DFT results

With HSE06 with r2SCAN's spin-orbit shift, we obtain for the 2D heterostructure WTeS/GeS a calculated lower sheet's gap of 2.38 eV and a calculated upper sheet's gap of 1.65 eV.

Calculations on Fm-3m MgS(100) on P213 ZrOS(100) with r2SCAN+rVV10 with HSE06 band edges yield a valence offset (film less substrate) of -0.153 eV and a conduction offset (film less substrate) of 0.200 eV.